## Ba2NF (P-3m1), +3% biaxial strain in the (0001) plane
GGA-PBEsol results
remark: doubtful
conduction-band effective mass: 0.67 m₀

## In2GaAlN4 (Pm)
GW (G0W0 from PBE) results
theoretical bandgap: 1.36 eV

## Al2NbSbO8 (Cm)
GGA-PBEsol results
bulk elastic modulus: 178 GPa

## NbWMo2S8 (Pmm2), at p = 3 GPa
PBE+D3(BJ) results
remark: doubtful
DOS near E_F (about ±0.4 eV): 0.238 states/eV per atom

## ordered ZrSnS0.5Se3.5, two-dimensional (2D) nanosheet, in-plane uniaxial ε = -1.2%, ⊥ shortest lattice translation
PET-MAD-S 1.6 (machine-learned potential) results
elastic strain energy: 1.048 meV/atom
in-plane uniaxial stress (+ tensile, − compressive): -0.649 N/m

## ordered InTe0.5Se0.25S0.25 (P3m1)
vdW-DF-cx results
volume: 31.2 A^3/atom

## MoS2, two-dimensional (2D) nanosheet, in-plane ε_xx = ε_yy = +0.5%
MACE-MPA-0+D3(BJ) (machine-learned potential) results
elastic strain energy: 0.693 meV/atom
mean in-plane stress (σ_xx + σ_yy)/2 (negative in compression): 0.717 N/m

## HfZrCr3N5 (Imm2)
GGA-PBE results
volume: 10.3 A^3/atom